compound, space group, case, method, electronic density of states near the Fermi level (within about 0.4 eV) [states/eV per atom]
tetragonal AuTi2, "I4/mmm, No. 139", -, r2SCAN, 0.710
hexagonal AlTa4C3, "P63/mmc, No. 194", "substitutional La impurity at the Ta site (La_Ta) (6-fold site), dopant: La, 12.5%", PBEsol, 0.278
rhombohedral Ge2BiGaTe5, "R3m, No. 160", "substitutional Al impurity at the Ge site (Al_Ge) (site 1 of 2), dopant: Al, 12.5%", r2SCAN, 0.305
Y3Ru2Al9, Immm, "neutral Al vacancy (10-fold site), 42-atom cell", r2SCAN, 0.444
orthorhombic La2NTe, "Cccm, No. 66", -, r2SCAN, 0.511
Sc3Ni8In, R3m, -, r2SCAN, 0.795
monoclinic SnCd4Se5, "C2/m, No. 12", "substitutional Zn impurity at the Cd site (Zn_Cd) (site 1 of 2), 1 out of 12", HISS, 0.065
rhombohedral Al5Ni2Rh2Ir, "R3m, No. 160", "substitutional Si impurity at the Al site (Si_Al) (next to 1 Ir, 1 Ni and 6 Rh), dopant: Si, 5%", OFR2, 0.403
hexagonal SnCu3, "P63/mmc, No. 194", -, HSE06, 0.217
cubic Rh3Nb, "Pm-3m, No. 221", "substitutional Pd impurity at the Rh site (Pd_Rh), dopant: Pd, 8.33%", PBEsol, 0.628
hexagonal Pt3Ti5, "P63/mcm, No. 193", "neutral Ti monovacancy (V_Ti) (8-fold site), supercell size: 32 atoms", SOGGA, 1.199
rhombohedral Ti2Hf2C3N, "R-3m, No. 166", -, rev-vdW-DF2, 0.242